Crystal & Method & Remark & Result \\
\hline
AlAs₁₋ₓPₓ (x = 0.6875)/Ge (substrate: Ge(110)) & HSE06 with spin–orbit coupling & this method failed a lab check: barrier for electrons & electron barrier from the first layer into the second 0.186 eV \\
InAs0.625Sb0.375/Al0.4375Ga0.5625Sb on GaAs0.125Sb0.875(001) & HSE06 with spin–orbit coupling & a layer has next to no gap & electron barrier from the first layer into the second 1.101 eV; hole barrier from the first layer into the second -0.021 eV; calculated first layer's gap 0.021 eV; calculated second layer's gap 1.101 eV \\
In0.875Ga0.125As/In0.8125Ga0.1875As0.75Sb0.25 on GaSb(001) & HSE06 with spin–orbit coupling & - & electron barrier from the first layer into the second 0.088 eV; hole barrier from the first layer into the second -0.154 eV; calculated first layer's gap 0.218 eV; calculated second layer's gap 0.153 eV \\
MgS0.375Se0.625/MgSe0.9375Te0.0625 on InP(001) & HSE06 with spin–orbit coupling & - & electron barrier from the first layer into the second -0.039 eV; hole barrier from the first layer into the second -0.464 eV; calculated first layer's gap 3.686 eV; calculated second layer's gap 3.183 eV \\
Ba₀.₅Pb₀.₅Zr₀.₂₅Hf₀.₇₅O₃/SrHfO₃ (substrate: SrHfO₃(001)) & a dielectric-dependent hybrid with spin–orbit coupling & this method failed a lab check: barrier for electrons & electron barrier from the first layer into the second 1.358 eV \\
InAs/Al₀.₆₂₅Ga₀.₃₇₅As₀.₃₁₂₅Sb₀.₆₈₇₅ (substrate: Al₀.₁₂₅Ga₀.₈₇₅Sb(001)) & HSE06 with spin–orbit coupling & - & electron barrier from the first layer into the second 1.201 eV; hole barrier from the first layer into the second -0.246 eV; calculated first layer's gap 0.251 eV; calculated second layer's gap 1.206 eV \\
In0.3125Al0.6875As0.5P0.5/AlAs on GaAs(001) & HSE06 with spin–orbit coupling & - & electron barrier from the first layer into the second -0.046 eV; hole barrier from the first layer into the second 0.035 eV; calculated first layer's gap 1.983 eV; calculated second layer's gap 1.971 eV \\
SrSnₓTi₁₋ₓO₃ (x = 0.25)/KTaO₃ (substrate: KTaO₃(001)) & a dielectric-dependent hybrid with spin–orbit coupling & this method failed a lab check: barrier for electrons & electron barrier from the first layer into the second -0.110 eV \\
LaInO₃/PbSnO₃ (substrate: LaInO₃(001)) & a dielectric-dependent hybrid with spin–orbit coupling & this method failed a lab check: barrier for electrons & electron barrier from the first layer into the second -1.328 eV \\
GaAs0.625Sb0.375/Al0.8125Ga0.1875As0.625Sb0.375 on InP(001) & HSE06 with spin–orbit coupling & - & electron barrier from the first layer into the second 0.491 eV; hole barrier from the first layer into the second 0.394 eV; calculated first layer's gap 0.637 eV; calculated second layer's gap 1.522 eV \\
GaAs₀.₁₂₅P₀.₅₆₂₅Sb₀.₃₁₂₅/Ge (substrate: GaAs(110)) & HSE06 with spin–orbit coupling & this method failed a lab check: barrier for electrons & electron barrier from the first layer into the second -0.330 eV \\
InₓAl₁₋ₓAs (x = 0.5625)/AlₓGa₁₋ₓSb (x = 0.6875) (substrate: GaSb(001)) & HSE06 with spin–orbit coupling & - & electron barrier from the first layer into the second 0.876 eV; hole barrier from the first layer into the second -0.427 eV; calculated first layer's gap 0.887 eV; calculated second layer's gap 1.335 eV \\
PbTiO3/K0.5Ag0.5TaO3 on PbTiO3(001) & a dielectric-dependent hybrid with spin–orbit coupling & this method failed a lab check: barrier for electrons & electron barrier from the first layer into the second 0.223 eV \\
Hg0.375Zn0.625Te/MgSe0.4375Te0.5625 on MgS0.25Te0.75(001) & HSE06 with spin–orbit coupling & - & electron barrier from the first layer into the second 0.781 eV; hole barrier from the first layer into the second 1.101 eV; calculated first layer's gap 0.973 eV; calculated second layer's gap 2.856 eV \\